Simulation summary

We ran r2SCAN+rVV10//rev-vdW-DF2 on the reaction MoH2Cp2* → MoH2(cyclo[CCHCHCHCH])(Cp)* + H* on Mo(110) precovered with 11.4 O per nm² (1.75 nm² cell) (remark: the same calculation in rev-vdW-DF2 missed its lab check on clean surfaces' barriers; the layer has a lower arrangement that the search missed; the barrier may be far too high, as the path may not begin at the reactant's lowest pose; the layer rearranges into a higher form than its reference, and a lower one may exist; it binds differently on the clean surface) and found that its transition-state destabilization relative to the clean surface, both energies referenced to the gas (positive = less stable) is 3.20 eV.
We ran r2SCAN on iridium at an interstitial site in monoclinic hafnium dioxide (net spin 0 μB at charge +1 and 1 μB at charge 0) (remark: one charge is never the lowest (negative U); from an extrapolated curve; such values missed their lab check) and found that its E(q = 0, R<sub>eq</sub> of q = +1) − E(q = 0, R<sub>eq</sub> of q = 0) is 1.40 eV and its Huang-Rhys parameter for charge state 0, from the relaxed geometry of charge state +1 is 66.
When atomic chlorine adsorbed as a layer on Al/Ir-terminated IrAl(110) (1.02 nm² cell) is calculated with rev-vdW-DF2, the work function at a coverage of 5.9 per nm² is 5.52 eV, the average net Bader charge on each adsorbate at 5.9 nm^-2 is -0.63 e, the work function at a coverage of 6.8 per nm² is 5.52 eV, the average net Bader charge on each adsorbate at 6.8 nm^-2 is -0.64 e, the work function at a coverage of 7.8 per nm² is 5.58 eV and the average net Bader charge on each adsorbate at 7.8 nm^-2 is -0.65 e.
When gaseous InH2(nPr) is calculated with PBE0-D3(BJ), the dipole moment is 1.00 D, the E<sub>HOMO</sub> is -7.07 eV, the calculated ε<sub>LUMO</sub> − ε<sub>HOMO</sub> is 5.55 eV, the E<sub>ZPVE</sub> is 273.5 kJ mol⁻¹, the S° at T = 298 K is 357 J/(mol K) and the calculated harmonic wavenumber of the strongest IR absorption band is 1772 cm^-1.
When the band of the wag of PH2 bonded to Si (one mode per cell) at the reacting site after the step PH3(g) → PH2* + H* (at an adatom and the nearest rest atom (bare Si and bare Si)) on clean Si(111)-2×2 with adatoms (1.5 nm² cell) is calculated with PBEsol (remark: not checked against measurements; the product may have lower forms), the per-cell infrared absorption intensity for light polarized normal to the surface is 0.1 km/mol.
We ran r2SCAN on Si-segregated Cu(111)/Ru(0001) coincidence interface (substituting on the most open Cu site, one solute atom per 0.72 nm², matched at 13:12 surface cells, rotated by 16.1°, Ru strained by -2.7% and -2.7%) (remark: not checked against measurements; an idealized interface, with no sites tried inside the Ru) and found that its segregation energy relative to a substitutional site in bulk Cu (negative = favorable segregation) is -0.39 eV.
We ran harmonic transition-state theory on rev-vdW-DF2 on the reaction Ni(Me-amd)* → Ni(CH3NC(CH3)NCH2)* + H* on Ni-terminated δ-Ni2Si(100) (axes b < a < c) (Me-amd: N,N'-dimethylacetamidinate) (remark: this method missed its lab check on barriers; the barrier may be too low, as DFT didn't follow the whole path) and found that its log₁₀ of the forward rate constant k<sub>f</sub> (s⁻¹) at 200 °C is 5.6, its log₁₀ of the forward rate constant k<sub>f</sub> (s⁻¹) at 300 °C is 6.8, its log₁₀ of the forward rate constant k<sub>f</sub> (s⁻¹) at 400 °C is 7.8 and its log10(k<sub>rev</sub>/s⁻¹) at 300 °C, per site at unit coverages is 8.1.
When the elementary step MoO<sub>2</sub>Cl<sub>2</sub>* + SiH<sub>3</sub>* → MoO<sub>2</sub>Cl* + SiH<sub>3</sub>Cl* on Si-terminated tetragonal MoSi<sub>2</sub>(112) is calculated with rev-vdW-DF2 (remark: this method puts whole depositions too far uphill; the surface itself rearranges), the ΔE of reaction with adsorbates at infinite separation is 0.13 eV.
When hydrogen at an interstitial site in hexagonal close-packed ruthenium metal (in the lowest form on its migration path) is calculated with PBEsol (remark: this method missed its lab check), the principal value of the isotropic elastic dipole tensor, P (positive = expansive) is 4.7 eV.
When C_i near the SiO<sub>2</sub>/4H-SiC(11-20) interface (2.2 Å into the amorphous SiO2 from interface 1, bonded to 1 O + 1 Si at charge +2, bonded to 1 O + 2 Si at charge -2) is calculated with HISS (remark: one site in one model; includes a wider rearrangement of the stack; not converged with the cell's size; the same calculation in HSE06 missed its lab check), the effective electron correlation energy, U_eff, of the defect in charge state -1 is 1.04 eV.
We ran HSE06 on Zn on Al's site in alpha-AlF3 (R-3c) (remark: a lower state may be missing; a further charge may be stable; not checked against measurements) and found that its maximum stable charge state, q<sub>max</sub> is 1 e and its lower limit of the stable charge states is -1 e.
We ran r2SCAN with HSE06 band edges on a gallium-on-scandium substitution in cubic scandium(III) oxide (on the 8a site with 6 O neighbours at a mean 2.12 Å) (remark: a lower state may be missing; the host's gap may be too narrow) and found that its transition level (0/2-) above E<sub>v</sub> is 5.29 eV and its transition level (0/2-) below E<sub>c</sub> is 0.40 eV.